First-principles data

vacuum-separated Hf0.5Zr0.5O2 (111) slab containing 5 cation planes and constructed from the non-centrosymmetric orthorhombic structure (space group Pca2_1), c-axis polarization, Hf and Zr occupying alternate planes, 1×2 lateral cell, adsorbed F⁻ on the positive face and F on O sites on the negative face, each at a coverage of 3 per 91 Å² | r2SCAN+rVV10 (remark: not checked against measurements; includes the effect of the field from its faces' net charge) | slab excess energy over the bulk crystal and isolated HF and H2O at 0 K, divided by the combined area of both faces: 0.855 J m-2 | ΔE vs. bulk m-phase (P21/c) and free HF and H2O at 0 K: 281.0 meV per cation | total-energy change from the pristine slab per charge pair introduced at the surfaces, with HF as reactant and H2O as product (negative = exothermic): -3.048 eV
vacuum-separated HfO2 (111) slab containing 3 cation planes and constructed from the non-centrosymmetric orthorhombic structure (space group Pca2_1), polarization along c, H2O adsorbed on both sides, 4 per side per 45 Å² surface cell | r2SCAN+rVV10 (remark: not checked against measurements; includes the effect of the field from its faces' net charge) | surface excess energy per unit area relative to the parent crystal and gaseous H2O at 0 K, averaged over both sides: -0.230 J m-2 | ΔE vs. bulk m-phase (P21/c) and free H2O at 0 K: -62.8 meV per cation
vacuum-separated ZrO2 (001) slab containing 12 cation planes and constructed from the non-centrosymmetric orthorhombic structure (space group Pca2_1), polar along c, both faces bare and identified by their as-cleaved polarity | PBEsol on r2SCAN+rVV10 geometries (remark: not checked against measurements; the film left that phase as it relaxed, and what it became depends on the search) | surface excess energy per unit area relative to the parent crystal, averaged over both sides: 1.481 J m-2 | ΔE_tot w.r.t. the bulk P21/c phase: 257.9 meV per cation | E_vac at the face with positive polarisation charge referenced to E_vac at the face with negative polarisation charge: -0.01 eV